DFT results

monoclinic HfO2 (space group P21/c), interstitial H next to interstitial N, charge +1, spin 1/2, about C1 symmetry, nucleus: Hf with 7 O at 2.07 to 2.29 Å and 1 N at 2.69 Å, 2.69 Å from the atom with the most spin | HSE06 (remark: this charge is never the stable one; the isotropic part lacks core polarization) | hafnium-177 hyperfine interaction tensor eigenvalue closest to zero -5.61 MHz | intermediate-magnitude principal value of the ¹⁷⁷Hf hyperfine tensor -6.24 MHz | ¹⁷⁷Hf principal hyperfine coupling constant (largest in magnitude) -6.68 MHz
amorphous SiO2 with a surface OH density of 4.1 nm⁻², band of the symmetric C-H stretch of CH3 bonded to C (3 modes per cell) at the reacting site before the step O-H* + O-Hf(NEtMe)3* → (O)2Hf(NEtMe)2* + HNEtMe (earlier: Hf(NEtMe)4 binds at O-H and loses NEtMe as HNEtMe), A_cell = 1.5 nm² | rev-vdW-DF2 (remark: not checked against measurements; one small patch, and a learned potential made the glass) | per-cell infrared absorption intensity for light polarized normal to the surface 22 km/mol
substrate-free TiO2 film (tetragonal rutile, P42/mnm) with (100) orientation and 2 layers of cations, uncovered surfaces | r2SCAN on r2SCAN+rVV10 geometries (remark: not checked against measurements; the film left that phase as it relaxed, and what it became depends on the search; these methods wrongly put other TiO2 phases below rutile) | total energy referenced to the bulk rutile structure (space group P42/mnm) 687.2 meV per cation
wurtzite BeO, H(O) defect, +1 charge state, 1 × 10²⁰ defects per cm³, excluding scattering by free carriers, isotropic average | r2SCAN + T-matrix and Boltzmann transport (remark: this method missed its lab check on dopants that give free carriers; the defect's scattering is probably a little low) | relative lowering of the 300 K lattice thermal conductivity 46 % | thermal resistivity increment ΔW (300 K) 2.4 m K/kW
Si(NH2)2F-NHSiH3 + H2O reaction in aqueous solution (Si–N cleavage, silicon nitride cluster model), no further explicit waters, etchant at 1 mol/L, associative path | DLPNO-CCSD(T)/CBS//B3LYP-D4 plus ωB97M-V/SMD solvation (remark: this method missed its lab check; the change with temperature is unreliable; probably overstates the barrier, as another protonated group would leave first; ωB97M-V's Si-N barriers are far below those from measured etch rates) | base-10 logarithm of the per-bond Eyring rate (s⁻¹) in neat water at 80 °C -4.7 | base-10 logarithm of the per-bond Eyring rate (s⁻¹) in neat water at 160 °C -1.5
tricarbonyl(1,3-cyclohexadiene)ruthenium adsorbed on bare RuAl(110), coverage 1.00 per nm², intact | r2SCAN+rVV10 (remark: this method missed its lab check) | E_ad (negative values indicate attraction to the surface) -4.47 eV
EtSH adsorbed on hydroxylated monoclinic ZrO2(-111), with 4.5 bridging OH per nm², coverage 0.75 per nm², intact | RPBE-D3//r2SCAN+rVV10 (remark: not checked against measurements; at best metastable, as a reacted form is lower in r2SCAN+rVV10) | E_ad (negative values indicate attraction to the surface) -0.82 eV
a Si dangling bond (backed by one Ge, one O and one Si) near the interface of HfO2/SiO2 on Si0.75Ge0.25(001) strained to Si, 0.6 Å into the Si0.75Ge0.25 from interface 1, the upper (001) face of Si0.75Ge0.25 against SiO2, total charge 0, reaction: Si-H + H′2 → Si-H′ + HH′ | RPBE (remark: one path at one site in one model; the same calculation in HSE06 missed its lab check) | initial-state energy relative to the isolated neutral passivated site and gas-phase H2 0.85 eV | final-state energy relative to the isolated neutral passivated site and gas-phase H2 0.56 eV
reactant complex of the gas-phase protolysis Cu(acac)2 + HCOOH → Cu(HCOO)(acac) + Hacac, doublet; Hacac: acetylacetone (enol), acac: acetylacetonate | r2SCAN-D4//ωB97X-D3(BJ) (remark: not checked against measurements) | enthalpy change from the free reactants at 298 K -53.8 kJ mol⁻¹
interstitial H near the interface of SiO2 on Si(001) (model 3), 5.6 Å into the amorphous SiO2 from interface 1, bonded to 1 O at charge +1, bonded to 1 Si at charge -1, Fermi level at the VBM of Si, against H2 molecules | HISS (remark: one site in one model; not checked against measurements) | ΔE_f, charge state +1 0.68 eV
CH2CCH(a) → CH2C(a) + CH(a) on the iridium (111) surface | r2SCAN+rVV10//rev-vdW-DF2 (remark: not checked against measurements) | reaction energy for separately adsorbed reactants and products -0.77 eV
InGaZnO4 quenched into the amorphous state at 3 K ps⁻¹, In atom (neighbours O at 2.16, 2.19, 2.20, 2.21 and 2.24 Å; H at 1.89 Å; nearest metal Ga at 3.09 Å; 1.89 Å from the defect) at interstitial H (charge -1; as H on metal; nearest metals In at 1.9 Å, In at 2.0 Å, Ga at 2.7 Å, Ga at 2.8 Å and Zn at 3.0 Å) | LAK on r2SCAN geometries (remark: such values missed their lab check, which had only other elements; a learned potential made the glass; usually not the lowest form at this charge) | ¹¹⁵In nuclear quadrupole coupling constant (C_Q) -193 MHz | EFG asymmetry parameter η 0.56
a-Ta2O5 (4.7 OH/nm²), tricarbonyl(trimethylenemethane)ruthenium adsorbed on a full inhibitor layer of butanethiol (bound by BuSH + OH* → C4H9S* + H2O; 3.1 per nm²), slab cell with a surface area of 1.27 nm² | r2SCAN+rVV10 (remark: not checked against measurements; one patch of a glass that a learned potential made; the slab has a lower form) | adsorption energy for molecular (undissociated) adsorption, negative if favourable -0.69 eV
pseudomorphic Al0.25Ga0.75N on GaN(0001), interstitial H (charge +1; 5.4 Å into the GaN from the interface at the N face (000-1) of GaN; nearest its centre are H at 0.0 Å, N at 1.0 Å and Ga at 2.0 Å) in a stack | PBEsol on HSE06 geometries (remark: atoms' shifts narrowly missed their lab check; one small model of the interface; the alloy is an ordered stand-in) | change in N 1s binding energy on introducing the defect (initial-state model, 4-atom average at 3.3 Å from the defect centre) 0.32 eV | change in Ga 2p binding energy on introducing the defect (initial-state model, 2-atom average at 3.4 Å from the defect centre) 0.33 eV
the gas-phase dissociative electron attachment e⁻ + GeHI → GeI + H⁻ | CCSD(T)//ωB97X-D3(BJ) (remark: not checked against measurements) | thermodynamic threshold energy at 0 K 2.03 eV
Ti2N (space group P42/mnm), interstitial Pt | PBEsol on r2SCAN geometries (remark: not checked against measurements) | heat of solution of Pt from bulk platinum 3.71 eV
Ti self-diffusion in bulk hcp Ti | r2SCAN (remark: this method missed its lab check; not relaxed in its magnetic state) | migration barrier of the Ti vacancy 0.56 eV
clean Si(001)-2×1 with rebonded SB steps, reaction Ge2H6(g) → Ge2H5* + H* (dissociative adsorption) at two neighbouring rebonded atoms at a step's foot (bare Si and bare Si), 4.73 nm² cell | r2SCAN+rVV10 (remark: a structure isn't fully relaxed; the steps were kept buckled, though a level form with spins is lower in some methods) | ZPE correction to the reaction energy, separated reactants → product 0.06 eV
the first intermediate in the aqueous cleavage of the B-O bond of BF2-OSi(OH)3 (a cluster model of borosilicate glass) by water, 3 further explicit waters, in pure water, associative path; at this point: adduct | ωB97M-V/SMD//B3LYP-D4 | B–O(leaving group) Wiberg bond index 0.82 | IAO net charge q(B) of the central atom 1.04 e | leaving O atom charge (IAO) -0.92 e
CCNH2(ads) → CCNH(ads) + H(ads) on NiSi(111) with mixed Ni/Si termination | r2SCAN+rVV10//rev-vdW-DF2 (remark: not checked against measurements) | reaction energy for separately adsorbed reactants and products -0.67 eV
CH3C(CH2)NCHC adsorbed on the (111) facet of NiSi2 with Si as the terminating layer | rev-vdW-DF2 (remark: this method missed its lab check) | ΔE_form with CH4, NH3 and H2 gases as the energy reference 6.06 eV
face-centered tetragonal In, single-crystalline, (001) top surface, I ∥ [100], specularity parameter p = 0 at all surfaces | r2SCAN + a Boltzmann size-effect model (remark: not checked against measurements) | square-wire resistivity at 295 K and 5 nm linewidth 25.5 μΩ·cm | square-wire resistivity at 295 K and 10 nm linewidth 17.3 μΩ·cm | square-wire resistivity at 295 K and 20 nm linewidth 13.4 μΩ·cm
SiH3CH2CHCH2* → SiH2CH2CHCH2* + H* on the Si-terminated CoSi2(111) surface | rev-vdW-DF2 | Si–H distance in the transition state, breaking bond 1.72 Å | ν‡ (magnitude of the imaginary frequency, fixed slab) 427 cm⁻¹ | q_ads(TS), net Bader charge -0.92 e | ZPE correction to E_a,fwd -0.08 eV
gas-phase reaction Ru(allyl)2(CO)2 → Ru(allyl)(CO)2 + allyl | r2SCAN-D4//PBE0-D3(BJ) (remark: not checked against measurements) | BDE at 298 K 221.9 kJ mol⁻¹